Simulation summary

- 211 MAX phase Zr2AlC: LAK mean density of states in a window of roughly ±0.2 eV centred on EF 0.304 states/eV per atom
- FeCoMn2B4 (space group Pm): r²SCAN mean density of states in a window of roughly ±0.2 eV centred on EF 0.405 states/eV per atom, electron spin polarization in an energy window around EF -52.19 %, highest spin moment of any atom 1.874 μ_B
- TiWO4 (space group I-4m2), (001) biaxial strain, ε∥ = -2.25%, ε⊥ = 0: r2SCAN+rVV10 mean density of states in a window of roughly ±0.2 eV centred on EF 0.242 states/eV per atom
- TiTaAl6 (space group Cmmm): LDA mean density of states in a window of roughly ±0.2 eV centred on EF 0.290 states/eV per atom
- Li4NbO4 (space group I4/m), +3% [100] uniaxial strain: GGA-PBE (remark: doubtful) mean density of states in a window of roughly ±0.2 eV centred on EF 0.029 states/eV per atom
- TaSi4C3Ge2 (space group P3m1), at 1 GPa: rVV10 mean density of states in a window of roughly ±0.2 eV centred on EF 0.293 states/eV per atom
- HfTi3Si4 (space group Pmmm), +2% [010] uniaxial strain: GGA-PBE mean density of states in a window of roughly ±0.2 eV centred on EF 0.569 states/eV per atom
- Cd2SeTe (space group P4/mmm): GGA-PBEsol mean density of states in a window of roughly ±0.2 eV centred on EF 0.362 states/eV per atom, mean magnitude of the group velocity on the Fermi surface 4.869 10⁵ m/s
- YMoSe3 (space group P3m1), +3.6% (0001) biaxial strain: r²SCAN mean density of states in a window of roughly ±0.2 eV centred on EF 0.311 states/eV per atom, electron spin polarization in an energy window around EF -21.37 %, highest spin moment of any atom 1.889 μ_B
- Ti3TaSi4 (space group Pmmm), -3.6% uniaxial deformation along [001], cell otherwise fixed: optB88-vdW mean density of states in a window of roughly ±0.2 eV centred on EF 0.560 states/eV per atom
- HfNb4C2N3 (space group R3m), -1.6% (0001) biaxial strain: GGA-PBEsol mean density of states in a window of roughly ±0.2 eV centred on EF 0.311 states/eV per atom, strain-induced change in total energy 9.710 meV atom⁻¹, mean in-plane stress σ∥ (positive = tensile) -9.041 GPa
- P4Te3 (space group R-3m): r²SCAN (remark: doubtful) mean density of states in a window of roughly ±0.2 eV centred on EF 0.142 states/eV per atom